{"compound": "H4Mg2Ru", "space_group": "Cmcm", "method": "r2SCAN0", "theoretical widest gap near the Fermi level [eV]": 2.497, "theoretical gap between filled and empty levels [eV]": 2.497}
{"compound": "AgRh3Sb4Sr2", "space_group": "P-4m2", "method": "rev-vdW-DF2", "density of states within about 0.4 eV of the Fermi level [states/eV per atom]": 0.593}
{"compound": "BiSb11Te12", "space_group": "P-3m1", "system": "intermediate pair configuration", "method": "r2SCANh", "remark": "doubtful", "theoretical gap between filled and empty levels [eV]": 0.131}
{"compound": "InPd", "space_group": "Pm-3m", "system": "Ca dopant on a Pd site, 1-in-16 replacement", "method": "GGA-PBEsol", "density of states within about 0.4 eV of the Fermi level [states/eV per atom]": 0.378}
{"compound": "stannite CdCu2SiTe4", "space_group": "I-42m", "system": "Ge dopant on a Cd site, 1-in-4 replacement", "method": "r2SCAN+D3(BJ)-ATM", "substitution energy [eV]": 1.8}
{"compound": "Co2RhTi", "space_group": "P4/mmm", "system": "Au dopant on a Rh site, 1-in-8 replacement", "method": "r²SCAN", "remark": "doubtful: a missing or small moment may come from starting with too little spin, or none", "substitution energy [eV]": 0.6}
{"compound": "BaCo4La2O10Sr", "space_group": "I4/mmm", "method": "SevenNet-l3i5 (machine-learned potential)", "shear modulus (Hill average) [GPa]": 18.25, "Young's modulus (Hill average) [GPa]": 52.12, "highest zone-centre vibration of the computed cell [cm⁻¹]": 446.9, "energy of mixing from BaLaCo2O5 and SrLaCo2O5 in the P4/mmm structure [meV/atom]": 1.226, "Poisson's ratio (Hill average)": 0.428, "longitudinal speed of sound in a polycrystal [km/s]": 4.862}
{"compound": "MgLaIrGe2", "space_group": "I-4m2", "system": "(100) surface, 8.3 Å film", "method": "optB86b-vdW", "work function [eV]": 3.6}
{"compound": "PbSeSnTe", "space_group": "I-4m2", "method": "HSE", "remark": "doubtful: it includes the strain energy of another functional's geometry", "energy of mixing from Pb2SeTe and Sn2SeTe in the I41/amd structure [meV/atom]": 5.533}
{"compound": "BaSr3Zn2", "space_group": "P4mm", "system": "(110)-oriented surface, d_slab = 5.5 Å", "method": "HISS", "remark": "doubtful: it includes the strain energy of another functional's geometry", "surface energy [J/m2]": 0.4}
{"compound": "Au5Pd4", "system": "thin film exposing the (100) face, t_film ≈ 8 Å, surface ∥ parent {110}_cubic", "method": "GGA-PBEsol", "lattice constant a [Å]": 3.949, "lattice constant b [Å]": 8.501, "mean distance to the nearest neighbour [Å]": 2.746, "height between the outermost atoms [Å]": 7.025}
{"compound": "NiPd", "space_group": "P3m1", "system": "(11-20)-oriented surface, d_slab = 5.3 Å", "method": "HSE", "work function [eV]": 4.6}
{"compound": "MgLu2TiO6", "space_group": "R-3", "system": "(11-20) surface, 10.9 Å film", "method": "BEEF-vdW", "electron affinity [eV]": 3.1}
{"compound": "AlS8V4", "space_group": "F-43m", "system": "Br dopant on a S site (4-fold site), 1-in-16 replacement", "method": "r²SCAN", "density of states within about 0.4 eV of the Fermi level [states/eV per atom]": 0.296, "spin polarisation near the Fermi level [%]": 38.65, "net spin moment of the cell [μB]": 11.01, "largest spin moment on one atom [μB]": 1.713}
{"compound": "InAl2P3", "space_group": "R3", "system": "neutral P vacancy (site 1 of 4), 48-atom cell", "method": "r2SCAN+D3(BJ)-ATM", "theoretical widest gap near the Fermi level [eV]": 1.296, "theoretical gap between filled and empty levels [eV]": 0.000}
{"compound": "Br6CdMn2", "space_group": "P-31m", "system": "two-dimensional (2D) nanosheet, number of layers: 2", "method": "r2SCAN+rVV10", "ionization potential [eV]": 6.6}
{"compound": "H2HgNCl", "space_group": "Pmma", "system": "sheet, 2 layers", "method": "r2SCAN+D4+SOC", "cleavage energy [J/m2]": 1.6}
{"compound": "MgNOSc", "space_group": "P4/mmm", "system": "neutral Mg-site vacancy, 32-atom supercell, referenced to the pure elements", "method": "HSE", "remark": "doubtful: it includes the strain energy of another functional's geometry", "formation energy [eV]": 7.0}
{"compound": "Bi2GeTe4", "space_group": "R-3m", "system": "Hf dopant on a Bi site, 1-in-8 replacement", "method": "r2SCAN+rVV10", "lattice constant a [Å]": 4.347, "lattice constant c [Å]": 41.51, "mean distance from the doped site to its 6 nearest neighbours [Å]": 2.919, "change in volume per atom [%]": -0.532}
{"compound": "Al4PtRu3", "space_group": "R-3m", "system": "(11-20)-oriented surface, d_slab = 10.5 Å", "method": "rVV10", "density of states within about 0.2 eV of the Fermi level [states/eV per atom]": 0.542}
{"compound": "Hf2Fe3Sn", "space_group": "P63/mmc", "system": "(10-10) surface, 4.4 Å film", "method": "HSE", "remark": "doubtful: it includes the strain energy of another functional's geometry", "surface energy [J/m2]": 2.2}
{"compound": "Al6Ge5", "space_group": "R-3c", "system": "Ga substituting for Ge (6-fold site), 1 in 30", "method": "r²SCAN", "remark": "doubtful", "substitution energy [eV]": 0.4}
{"compound": "AsGa2In5Sb6", "space_group": "Cm", "system": "Ge dopant on a Ga site (next to 1 As and 3 Sb), 1-in-6 replacement", "method": "vdW-DF2", "remark": "doubtful: it includes the strain energy of another functional's geometry", "substitution energy [eV]": 0.5}
{"compound": "La3Ru", "space_group": "Pnma", "system": "Co dopant on a Ru site, 1-in-8 replacement", "method": "HSE", "density of states within about 0.4 eV of the Fermi level [states/eV per atom]": 0.857}